Simulation summary

## amorphous In-Ga-Zn oxide (In:Ga:Zn = 2:1:2), O atom (bonded to 3 In and 1 Zn; 2.87 Å from the defect) at interstitial H (charge -1; as a hydroxyl; nearest metals Zn at 2.5 Å, In at 2.8 Å, In at 3.0 Å, In at 3.1 Å and Zn at 3.2 Å)
DFT (r2SCAN) results
remark: such values missed their lab check; a learned potential made the glass; metals trap two of the electrons, and in HSE06 such forms are almost never as stable as charge +1; the sign means little, as η is near 1
nuclear quadrupole coupling constant C_Q of ¹⁷O: -2.82 MHz
asymmetry parameter η of the electric field gradient tensor: 0.90

## amorphous oxide of In and Zn in the atomic ratio 2:1, O atom (bonded to 2 In and 1 Zn at 1.98 to 2.27 Å), undefected host, quenched structure no. 3
HSE06 on r2SCAN geometries results
remark: such values missed their lab check; a learned potential made the glass
nuclear quadrupole coupling constant C_Q of ¹⁷O: 2.12 MHz

## amorphous In-Ga-Zn oxide (In:Ga:Zn = 3:2:1), O atom (bonded to 2 In and 1 Ga; 2.62 Å from the defect) at interstitial H (charge -1; as a hydroxyl; nearest metals Ga at 2.3 Å, In at 2.5 Å, Ga at 2.5 Å, In at 2.6 Å and In at 2.9 Å)
DFT (r2SCAN) results
remark: such values missed their lab check; a learned potential made the glass; metals trap two of the electrons, and in HSE06 such forms are almost never as stable as charge +1; includes a lasting rearrangement of the glass
nuclear quadrupole coupling constant C_Q of ¹⁷O: 4.95 MHz
asymmetry parameter η of the electric field gradient tensor: 0.54

## amorphous oxide of In and Ga in the atomic ratio 1:5, O atom (neighbours Ga at 1.86 Å (which has 4 O), Ga at 1.92 Å (3 O), Ga at 1.98 Å (5 O); 2.4 Å from the defect) at an O vacancy (charge 0; the missing O was bonded to 1 In and 2 Ga; nearest metals In at 1.4 Å, Ga at 1.5 Å, Ga at 2.5 Å, In at 3.4 Å and Ga at 3.6 Å)
HSE06 on r2SCAN geometries results
remark: such values missed their lab check; a learned potential made the glass
nuclear quadrupole coupling constant C_Q of ¹⁷O: 6.01 MHz
asymmetry parameter η of the electric field gradient tensor: 0.42

## In-Ga-Zn oxide (amorphous, 4:1:1 metal atomic ratio), O atom (bonded to 3 In and 1 Ga at 1.95 to 2.20 Å), undefected host, quenched structure no. 5
DFT (r2SCAN) results
remark: such values missed their lab check; a learned potential made the glass
nuclear quadrupole coupling constant C_Q of ¹⁷O: 2.87 MHz
asymmetry parameter η of the electric field gradient tensor: 0.59

## amorphous oxide of In and Zn in the atomic ratio 1:1, O atom (bonded to 1 In and 2 Zn; to 2 In and 2 Zn without the defect; 2.84 Å from the defect) at an O vacancy with one H 3.4 Å away (charge -1; as H on metal; the missing O was bonded to 3 In and 1 Zn; the metals nearest to the vacant site are Zn at 1.6 Å, In at 1.9 Å, In at 1.9 Å, In at 2.8 Å and In at 3.4 Å)
DFT (r2SCAN) results
remark: such values missed their lab check; a learned potential made the glass; it may ionize in a larger cell; metals trap two of the electrons, and in HSE06 such forms are almost never as stable as charge +1
nuclear quadrupole coupling constant C_Q of ¹⁷O: 5.30 MHz
asymmetry parameter η of the electric field gradient tensor: 0.12

## In-Ga-Zn oxide (amorphous, 5:1:6 metal atomic ratio), O atom (bonded to 1 In and 3 Zn; 3.92 Å from the defect) at an O vacancy holding two H (charge +2; as one H on metal and a hydroxyl; the missing O was bonded to 4 Zn; nearest metals Zn at 1.9 Å, Zn at 1.9 Å, Zn at 2.0 Å, Zn at 2.0 Å and Ga at 3.6 Å)
HSE06 on r2SCAN geometries results
remark: such values missed their lab check; a learned potential made the glass
nuclear quadrupole coupling constant C_Q of ¹⁷O: -2.33 MHz

## amorphous oxide of In and Zn in the atomic ratio 1:5, O atom (bonded to 4 Zn; 3.59 Å from the defect) at interstitial H (charge +1; as a hydroxyl; nearest metals Zn at 2.4 Å, Zn at 2.6 Å, Zn at 2.6 Å, Zn at 2.8 Å and Zn at 2.9 Å)
DFT (r2SCAN) results
remark: such values missed their lab check; a learned potential made the glass; includes a lasting rearrangement of the glass
nuclear quadrupole coupling constant C_Q of ¹⁷O: -2.04 MHz
asymmetry parameter η of the electric field gradient tensor: 0.65

## amorphous oxide of In and Zn in the atomic ratio 1:3, O atom (bonded to 4 Zn; 3.89 Å from the defect) at an O vacancy holding two H (charge 0; as two H on metals; the missing O was bonded to 1 In and 3 Zn; nearest metals In at 2.0 Å, Zn at 2.1 Å, Zn at 2.1 Å, Zn at 2.3 Å and In at 3.3 Å)
HSE06 on r2SCAN geometries results
remark: such values missed their lab check; a learned potential made the glass
nuclear quadrupole coupling constant C_Q of ¹⁷O: 3.66 MHz

## amorphous oxide of Ga and Zn in the atomic ratio 5:1, O atom (neighbours Ga at 1.86 Å (which has 4 O), Ga at 1.90 Å (4 O), Ga at 1.94 Å (3 O); 2.88 Å from the defect) at an O vacancy with one H 2.2 Å away (charge -1; as H on metal; the missing O was bonded to 2 Ga and 1 Zn; the metals nearest to the vacant site are Ga at 1.6 Å, Ga at 1.7 Å, Zn at 2.4 Å, Ga at 3.0 Å and Ga at 3.1 Å)
LAK on r2SCAN geometries results
remark: such values missed their lab check; a learned potential made the glass; metals trap two of the electrons
nuclear quadrupole coupling constant C_Q of ¹⁷O: 5.03 MHz
asymmetry parameter η of the electric field gradient tensor: 0.46

## amorphous oxide of In and Ga in the atomic ratio 2:1, O atom (neighbours Ga at 2.00 Å (which has 4 O), Ga at 2.01 Å (6 O), In at 2.18 Å (5 O), In at 2.22 Å (5 O); 2.34 Å from the defect) at interstitial H (charge -1; as H on metal; nearest metals Ga at 1.8 Å, In at 1.9 Å, Ga at 2.5 Å, Ga at 2.9 Å and Ga at 3.1 Å)
DFT (r2SCAN) results
remark: such values missed their lab check; a learned potential made the glass; usually not the lowest form at this charge
nuclear quadrupole coupling constant C_Q of ¹⁷O: 1.93 MHz
asymmetry parameter η of the electric field gradient tensor: 0.51

## amorphous In-Ga-Zn oxide (In:Ga:Zn = 10:1:1), O atom (bonded to 2 In and 1 Zn; 2.64 Å from the defect) at an O vacancy (charge +2; the missing O was bonded to 3 In; nearest metals In at 1.8 Å, In at 2.4 Å, In at 2.5 Å, In at 3.2 Å and In at 3.3 Å)
DFT (r2SCAN) results
remark: such values missed their lab check; a learned potential made the glass; the sign means little, as η is near 1
nuclear quadrupole coupling constant C_Q of ¹⁷O: -4.37 MHz
asymmetry parameter η of the electric field gradient tensor: 0.90

## In-Ga-Zn oxide (amorphous, 3:1:1 metal atomic ratio), O atom (bonded to 2 In and 1 Ga; 2.42 Å from the defect) at interstitial H (charge -1; as H on metal; nearest metals Zn at 1.6 Å, In at 2.0 Å, In at 2.7 Å, Ga at 3.1 Å and In at 3.4 Å)
DFT (r2SCAN) results
remark: such values missed their lab check; a learned potential made the glass; usually not the lowest form at this charge
nuclear quadrupole coupling constant C_Q of ¹⁷O: 5.57 MHz
asymmetry parameter η of the electric field gradient tensor: 0.39

## In-Ga-Zn oxide (amorphous, 2:1:3 metal atomic ratio), O atom (bonded to 3 In and 1 Ga; 3.30 Å from the defect) at an O vacancy (charge 0; the missing O was bonded to 2 In and 1 Zn; nearest metals In at 2.0 Å, Zn at 2.3 Å, In at 2.6 Å, Zn at 2.6 Å and In at 3.0 Å)
DFT (r2SCAN) results
remark: such values missed their lab check; a learned potential made the glass; it may ionize in a larger cell
nuclear quadrupole coupling constant C_Q of ¹⁷O: -2.91 MHz
asymmetry parameter η of the electric field gradient tensor: 0.89

## amorphous oxide of In and Ga in the atomic ratio 1:1, O atom (bonded to 1 In and 2 Ga at 1.88 to 2.15 Å), undefected host, quenched structure no. 6
DFT (r2SCAN) results
remark: such values missed their lab check; a learned potential made the glass
nuclear quadrupole coupling constant C_Q of ¹⁷O: 5.65 MHz
asymmetry parameter η of the electric field gradient tensor: 0.35

## Ga2O3 with an amorphous structure, O atom (bonded to 3 Ga; 3.85 Å from the defect) at an O vacancy holding two H (charge 0; as two H on metals; the missing O was bonded to 3 Ga; nearest metals Ga at 1.8 Å, Ga at 1.9 Å, Ga at 2.0 Å, Ga at 2.8 Å and Ga at 3.2 Å)
LAK on r2SCAN geometries results
remark: such values missed their lab check; a learned potential made the glass
nuclear quadrupole coupling constant C_Q of ¹⁷O: 4.36 MHz

## amorphous Ga-Zn oxide (Ga:Zn = 1:2), O atom (bonded to 1 Ga and 2 Zn at 1.87 to 2.06 Å), defect-free, quenched sample 7
HSE06 on r2SCAN geometries results
remark: such values missed their lab check; a learned potential made the glass
nuclear quadrupole coupling constant C_Q of ¹⁷O: -3.24 MHz

## amorphous In2O3, O atom (bonded to 4 In; 2.71 Å from the defect) at an O vacancy holding one H (charge +1; as H on metal; the missing O was bonded to 4 In; nearest metals In at 2.3 Å, In at 2.4 Å, In at 2.5 Å, In at 2.5 Å and In at 3.0 Å)
DFT (r2SCAN) results
remark: such values missed their lab check; a learned potential made the glass
nuclear quadrupole coupling constant C_Q of ¹⁷O: 4.14 MHz
asymmetry parameter η of the electric field gradient tensor: 0.17

## amorphous oxide of In and Zn in the atomic ratio 5:1, O atom (bonded to 3 In and 1 Zn; 3.75 Å from the defect) at an O vacancy (charge 0; the missing O was bonded to 3 In and 1 Zn; nearest metals In at 2.0 Å, In at 2.2 Å, In at 2.5 Å, Zn at 3.3 Å and In at 3.5 Å)
HSE06 on r2SCAN geometries results
remark: such values missed their lab check; a learned potential made the glass; it may ionize in a larger cell
nuclear quadrupole coupling constant C_Q of ¹⁷O: 2.67 MHz

## amorphous In-Ga-Zn oxide (In:Ga:Zn = 1:3:6), O atom (bonded to 1 Ga and 2 Zn at 1.83 to 1.93 Å), defect-free, quenched sample 7
HSE06 on r2SCAN geometries results
remark: such values missed their lab check; a learned potential made the glass
nuclear quadrupole coupling constant C_Q of ¹⁷O: 4.12 MHz

## amorphous In-Ga-Zn oxide (In:Ga:Zn = 1:1:4), O atom (bonded to 1 In and 3 Zn at 1.95 to 2.21 Å), defect-free, quenched sample 6
DFT (r2SCAN) results
remark: such values missed their lab check; a learned potential made the glass
nuclear quadrupole coupling constant C_Q of ¹⁷O: -1.90 MHz
asymmetry parameter η of the electric field gradient tensor: 0.46

## amorphous Ga-Zn oxide (Ga:Zn = 1:5), O atom (bonded to 1 Ga and 3 Zn; 2.48 Å from the defect) at interstitial H (charge -1; as H on metal; nearest metals Zn at 1.5 Å, Zn at 2.0 Å, Zn at 2.7 Å, Zn at 2.8 Å and Zn at 3.0 Å)
LAK on r2SCAN geometries results
remark: such values missed their lab check; a learned potential made the glass; usually not the lowest form at this charge
nuclear quadrupole coupling constant C_Q of ¹⁷O: 0.99 MHz

## In-Ga-Zn oxide (amorphous, 2:3:1 metal atomic ratio), O atom (bonded to 1 In, 1 Ga and 1 Zn; 3.94 Å from the defect) at an O vacancy (charge 0; the missing O was bonded to 1 In and 2 Ga; nearest metals Ga at 1.7 Å, Ga at 1.8 Å, In at 2.6 Å, In at 3.2 Å and Zn at 3.5 Å)
LAK on r2SCAN geometries results
remark: such values missed their lab check; a learned potential made the glass
nuclear quadrupole coupling constant C_Q of ¹⁷O: -3.73 MHz

## In-Ga-Zn oxide (amorphous, 1:2:1 metal atomic ratio), O atom (bonded to 1 In, 1 Ga and 2 Zn at 1.81 to 2.24 Å), undefected host, quenched structure no. 5
DFT (r2SCAN) results
remark: such values missed their lab check; a learned potential made the glass
nuclear quadrupole coupling constant C_Q of ¹⁷O: 2.00 MHz
asymmetry parameter η of the electric field gradient tensor: 0.32

## amorphous oxide of In and Ga in the atomic ratio 3:1, O atom (bonded to 2 In and 1 Ga at 1.81 to 2.13 Å), undefected host, quenched structure no. 5
HSE06 on r2SCAN geometries results
remark: such values missed their lab check; a learned potential made the glass
nuclear quadrupole coupling constant C_Q of ¹⁷O: 5.44 MHz

## In-Ga-Zn oxide (amorphous, 1:1:2 metal atomic ratio), O atom (bonded to 1 Ga and 2 Zn; 3.68 Å from the defect) at an O vacancy with one H 3.1 Å away (charge -1; as H on metal; the missing O was bonded to 2 Ga and 1 Zn; the metals nearest to the vacant site are In at 1.8 Å, Zn at 2.1 Å, Ga at 2.7 Å, In at 3.0 Å and Ga at 3.1 Å)
DFT (r2SCAN) results
remark: such values missed their lab check; a learned potential made the glass; it may ionize in a larger cell; metals trap two of the electrons, and in HSE06 such forms are almost never as stable as charge +1
nuclear quadrupole coupling constant C_Q of ¹⁷O: 5.93 MHz
asymmetry parameter η of the electric field gradient tensor: 0.26

## amorphous oxide of Ga and Zn in the atomic ratio 1:1, O atom (bonded to 1 Ga and 2 Zn; 3.13 Å from the defect) at interstitial H (charge -1; as a hydroxyl; nearest metals Ga at 2.3 Å, Zn at 2.4 Å, Zn at 2.6 Å, Zn at 2.7 Å and Zn at 2.9 Å)
LAK on r2SCAN geometries results
remark: such values missed their lab check; a learned potential made the glass; metals trap two of the electrons
nuclear quadrupole coupling constant C_Q of ¹⁷O: 5.01 MHz

## amorphous oxide of In and Ga in the atomic ratio 1:2, O atom (bonded to 1 In and 2 Ga; 3.46 Å from the defect) at an O vacancy (charge +2; the missing O was bonded to 1 In and 2 Ga; nearest metals Ga at 2.0 Å, Ga at 2.1 Å, In at 2.2 Å, Ga at 3.3 Å and Ga at 3.5 Å)
DFT (r2SCAN) results
remark: such values missed their lab check; a learned potential made the glass
nuclear quadrupole coupling constant C_Q of ¹⁷O: 4.64 MHz
asymmetry parameter η of the electric field gradient tensor: 0.41

## amorphous Ga-Zn oxide (Ga:Zn = 2:1), O atom (of a hydroxyl; neighbours Zn at 1.85 Å (which has 4 O), Zn at 1.95 Å (3 O); H at 0.988 Å; 0.99 Å from the defect) at interstitial H (charge -1; as a hydroxyl; nearest metals Zn at 2.3 Å, Ga at 2.4 Å, Ga at 2.5 Å, Zn at 2.6 Å and Ga at 3.3 Å)
HSE06 on r2SCAN geometries results
remark: such values missed their lab check; a learned potential made the glass; it may ionize in a larger cell; metals trap two of the electrons
nuclear quadrupole coupling constant C_Q of ¹⁷O: 5.83 MHz
asymmetry parameter η of the electric field gradient tensor: 0.67

## amorphous In-Ga-Zn oxide (In:Ga:Zn = 1:4:1), O atom (bonded to 3 Ga; 2.97 Å from the defect) at interstitial H (charge +1; as a hydroxyl; nearest metals Zn at 2.4 Å, Ga at 2.6 Å, In at 2.7 Å, Ga at 2.9 Å and Ga at 3.3 Å)
DFT (r2SCAN) results
remark: such values missed their lab check; a learned potential made the glass
nuclear quadrupole coupling constant C_Q of ¹⁷O: 5.28 MHz
asymmetry parameter η of the electric field gradient tensor: 0.53

## InGaZnO4 in a low-density amorphous state at 5.53 g/cm³, O atom (bonded to 1 In, 1 Ga and 1 Zn; 3.30 Å from the defect) at an O vacancy with one H 2.7 Å away (charge -1; as H on metal; the missing O was bonded to 2 In and 1 Zn; the metals nearest to the vacant site are Zn at 1.7 Å, In at 1.7 Å, In at 2.3 Å, Zn at 3.2 Å and In at 3.3 Å)
HSE06 on r2SCAN geometries results
remark: such values missed their lab check; a learned potential made the glass; metals trap two of the electrons, and in HSE06 such forms are almost never as stable as charge +1
nuclear quadrupole coupling constant C_Q of ¹⁷O: 4.29 MHz

## amorphous oxide of In and Zn in the atomic ratio 1:2, O atom (bonded to 2 In and 2 Zn; 3.49 Å from the defect) at interstitial H (charge -1; as H on metal; nearest metals Zn at 1.7 Å, Zn at 1.8 Å, In at 2.9 Å, Zn at 3.0 Å and Zn at 3.2 Å)
LAK on r2SCAN geometries results
remark: such values missed their lab check; a learned potential made the glass; usually not the lowest form at this charge
nuclear quadrupole coupling constant C_Q of ¹⁷O: -1.22 MHz